Simulation summary

| Formula | System | Method | Remark | Bader charge of Mo (ground state) [e] | Bader charge of Mo (with the core hole, counting its charge) [e] |
|---|---|---|---|---|---|
| Mo(110), with half a layer of O in threefold hollows (2×1) | surface Mo atom (bonded to 2 O and 10 Mo, and to N of the adsorbate; 1.0 Å below the adsorbate-free surface's top heavy atom) beside the adsorbed product of the step SiMe3(NMe2) → SiMe3* + NMe2*, coverage 0.89 per nm² | r2SCAN on r2SCAN+rVV10 geometries | the product may have lower forms | 0.83 | 0.36 |